Computed values

formula	space group	theory	result
La2RuN3	Immm	r2SCAN	largest atom-resolved magnetic moment 0.99 μB; magnetization 0.00 T; magnitude of the spin polarization at the Fermi level 0.00 %; lowest energy among non-FM spin configurations, referenced to FM -85 meV per magnetic atom
Ba3Mn2O7	I4/mmm, No. 139	r2SCAN+U	largest atom-resolved magnetic moment 2.58 μB; magnetization 0.00 T; lowest energy among non-FM spin configurations, referenced to FM -34.1 meV per magnetic atom